Simulation summary

DFT-r2SCAN predicts that an O atom (bonded to 2 In, 1 Ga and 1 Zn; 2.84 Å from the defect) at an O vacancy (charge 0; the missing O was bonded to 3 In and 1 Zn; nearest metals Zn at 1.7 Å, In at 1.8 Å, In at 2.6 Å, In at 3.1 Å and In at 3.3 Å) in amorphous InGaZnO4 generated with a cooling rate of 3 K/ps (remark: such values missed their lab check; a learned potential made the glass) has a ¹⁷O quadrupole coupling constant (C_Q) of -3.08 MHz and a η (EFG) of 0.62.